Calculated properties

Crystal  Symmetry  Case  Theory  Remark  Result
o-HfO2  Pca2_1, No. 29  oxygen divacancy (V_{O}–V_{O}), charge +1, spin 1/2, on the O site with 3 Hf at a mean 2.10 Å and the O site with 4 Hf at a mean 2.18 Å, about C1 symmetry, nucleus: O with 3 Hf at 2.05 to 2.16 Å, 2.11 Å from the atom with the most spin  HSE06 hybrid DFT  the electron may be partly the host's own  ¹⁷O isotropic hyperfine coupling constant -10.9 MHz; ¹⁷O dipolar hyperfine coupling T (A∥ = a_iso + 2T) -3.02 MHz; quadrupolar coupling constant χ of oxygen-17 0.97 MHz; asymmetry parameter of the electric-field-gradient (EFG) tensor 0.71; Voronoi spin population of the atom 0.042 electrons; PAW-sphere s spin population of the atom 0.001 electrons
alpha-quartz SiO2  P3221  Y on Si's site, charge 0, spin 1/2, about C1 symmetry, nucleus: O with 1 Si at 1.58 Å and 1 Y at 2.07 Å, 2.83 Å from the atom with the most spin  r2SCAN on HSE06 geometries  in a test radical the isotropic part was over 25% off the all-electron value  ¹⁷O isotropic hyperfine coupling constant -14.1 MHz; ¹⁷O dipolar hyperfine coupling T (A∥ = a_iso + 2T) -8.44 MHz